DFT results

Calculations on a surface C atom (bonded to 3 C, and to O of the adsorbate; 0.1 Å above the adsorbate-free surface's top heavy atom) beside intact adsorbed acetylacetone (enol) on bare diamond(100), with symmetric dimers (2×1) (coverage 0.99 per nm²) with r2SCAN+rVV10 (remark: at best metastable, as a reacted form is lower) yield a shortest C–C bond of 1.51 Å, a maximum C–C bond length of 1.65 Å and a C(surface)-O(adsorbate) bond distance of 1.43 Å. With r2SCAN+rVV10, we obtain for polar o-HfO2 co-doped on the cation sublattice with Y (3.12%) and P (3.12%) (zero stress, single Hf30YPO64 SQS, homogeneous polarization switching via the tetragonal phase) (remark: not checked against measurements) a total energy change on polarization reversal with the dopant configuration frozen of 5.5 meV per formula unit and a c-axis spontaneous polarization, half the polarization change on switching of 46.8 μC/cm². Calculations on hexagonal palladium silicide (P-62m) (Fe2P-type, uniaxial tension along [0001], other stress components relaxed) with r2SCAN (remark: past the first instability in r2SCAN) yield a transverse strain perpendicular to the loading direction and to [2-1-10] at 27.5% tensile strain of -6.7 %, a transverse strain perpendicular to the loading direction and to [2-1-10] at 30% tensile strain of -7.0 %, a transverse strain perpendicular to the loading direction and to [2-1-10] at 32.5% tensile strain of -7.3 %, a transverse strain perpendicular to the loading direction and to [2-1-10] at 35% tensile strain of -7.6 %, a transverse strain perpendicular to the loading direction and to [2-1-10] at 37.5% tensile strain of -7.9 % and a transverse strain perpendicular to the loading direction and to [2-1-10] at 40% tensile strain of -8.1 %. Calculations on La,Ce-codoped polar orthorhombic (Pca2_1) Hf0.5Zr0.5O2 with La on 6.25% and Ce on 3.12% of the cation sites and compensating vacancies on 1.56% of the O sites (zero stress, single Zr15Hf14La2CeO63 SQS, homogeneous polarization switching via the tetragonal phase) with PBEsol (remark: the same calculation in r2SCAN+rVV10 missed its lab check; the tetragonal structure is distorted; real films switch at far lower fields) yield a forward intrinsic coercive field (maximum-slope estimate from the switching path) of 14.4 MV/cm and an Ec (intrinsic, max. path slope, backward) of 9.4 MV/cm. With RPBE on r2SCAN geometries, we obtain for Co migration by the vacancy mechanism in ScAl (Pm-3m) (on Sc's site, paired with a vacancy of Sc, rich limits set by the pure elements or spontaneous vacancies, ignoring other compounds) (remark: the same calculation in r2SCAN missed its lab check; the whole cell distorts, so it may depend on the cell's size; may not be converged with the cell's size; diffusion in real samples may be far faster) an activation energy of diffusion with equilibrium vacancies, Sc-rich of 2.22 eV and an activation energy of diffusion with equilibrium vacancies, Al-rich of 1.36 eV. With HSE06 on r2SCAN geometries, we obtain for an O atom (bonded to 2 Ga and 2 Zn; 3.41 Å from the defect) at an O vacancy holding one H (charge +1; as H on metal; the missing O was bonded to 1 In and 3 Zn; nearest metals Zn at 1.9 Å, Zn at 2.3 Å, Zn at 2.5 Å, In at 2.8 Å and Zn at 3.8 Å) in a-InGaZnO (In:Ga:Zn = 2:1:2) (remark: such values missed their lab check; a learned potential made the glass) a ¹⁷O NMR quadrupolar coupling parameter C_Q of 3.86 MHz. Calculations on an Al vacancy near the interface of SiO2 on polar Al0.25Ga0.75N surfaces (1.4-Å depth in Al0.25Ga0.75N relative to interface 2, (000-1) (N-polar) Al0.25Ga0.75N face adjoining SiO2, bonded to 4 N atoms) with HSE06 (remark: one site in one model; the defect moves or rebonds away from this site; includes a wider rearrangement of the stack; not converged with the cell's size; this method missed its lab check; includes rebonding) yield an ε_vert(+3→+2) − E_VBM(Al0.25Ga0.75N) of 2.33 eV, an E_relax after vertical transition (+3 → +2) of 1.18 eV and a mass-weighted atomic displacement on charge capture or emission, ΔQ (+3/+2) of 27.2 amu^½ Å. Calculations on inward diffusion of F at the Si-terminated PtSi(011) surface (axes b < a < c, 1.3 F atoms/nm², from its most stable site up to 2.37 Å deep to that 2.37 to 4.73 Å deep) with RPBE on rescaled rev-vdW-DF2 geometries (remark: not checked against measurements) yield an overall electronic energy barrier (w/o ZPVE) of 1.86 eV. With HSE06 ΔSCF on r2SCAN geometries, we obtain for the Y_{Zr}–Ta_{Zr} center in monoclinic zirconium dioxide (charge 0, atom: O with 1 Ta at 1.91 Å, 1 Zr at 2.19 Å and 1 Y at 2.23 Å, 1.9 Å from the defect) (remark: such values missed their lab check) an O 1s core-level shift relative to the same site in the perfect crystal of 0.13 eV and an O 1s core-level binding energy shift relative to the average over O sites in the perfect crystal of -0.12 eV. Calculations on rock salt GaN with Zn on 8.33% of the cation sites and Ge on 8.33% of the cation sites (stress-free, one quasi-random Ga40Zn4Ge4N48 cell) with r2SCAN+rVV10 (remark: not checked against measurements) yield a unit-cell parameter a of 4.215 Å. With B3LYP-D4/C-PCM, we obtain for the first intermediate in the aqueous cleavage of the Si-Si bond of SiF3-Si(SiH3)(GeH3)2 (a cluster model of SiGe) by F⁻ (3 further explicit waters, etchant at 1 mol/L, associative path; at this point: adduct) a Si–Si_LG distance (LG: leaving group) of 2.347 Å. With PBEsol, we obtain for a perovskite cell of 8 SrTiO3 units with 4 of its strontium atoms replaced by barium (one quasi-random cell, (110) film at -2% biaxial strain, space group Ama2, pseudocubic axes a ≤ b) (remark: the same calculation in r2SCAN+rVV10 missed its lab check; for one orientation of the dopants; the cell is polar, so this may be a frozen ferroelectric's response; r2SCAN+rVV10 missed a lab check of how strain shifts anatase's soft mode; omits the quantum motion that keeps real SrTiO3 non-polar) a wavenumber of the soft transverse optical phonon polarised along a of 150 cm-1, a frequency of the b-polarised soft phonon of 150 cm-1, a frequency of the c-polarised soft phonon of 104 cm-1, an a-axis soft-mode contribution normalized to the a-axis ionic dielectric constant of 0.13, a Δε_soft/ε_ion along b of 0.13 and a ratio of the soft-mode dielectric strength to the ionic permittivity along c of 0.15. With LDA on PBEsol geometries, we obtain for randomly distributed S_Ru substitutional defects in hexagonal ruthenium metal (P6_3/mmc) (c = 6.2/100 per lattice site) a density of states at the Fermi level of 0.86 states/(eV atom). With PBEsol on HSE06 geometries, we obtain for the Bi_{Si} defect in beta-silicon nitride (charge -2, spin 1/2, about Cs symmetry, nucleus: Si with 4 N at 1.67 to 1.78 Å, 3.46 Å from the atom with the most spin, mean of 2 alike) a spin-up minus spin-down electron count in the atom's Voronoi cell of 0.008 electrons. With rev-vdW-DF2, we obtain for the reaction Ti(N(CH3)2)2(Cp)* → Ti(N(CH3)2)(Cp)* + N(CH3)2* on Si/Ti-terminated C54-TiSi2(131) (axes a < b < c) (remark: this method missed its lab check; no saddle was found on the path) an E_max(proposed path) − E(adsorbed reactant) of 0.13 eV. With RPBE//r2SCAN+rVV10, we obtain for the reaction H* + H* → H2(g) (recombinative desorption) at the two atoms of one dimer (Si-H and Si-H) on H-covered 3C-SiC(001)-2×1 (1.52 nm² cell) (remark: not checked against measurements; other bonds change too) a reaction energy ΔEr to the isolated products of 2.64 eV, an E_rxn, adsorbed final state, no desorption of 2.78 eV and a desorption energy of the volatile product of -0.14 eV.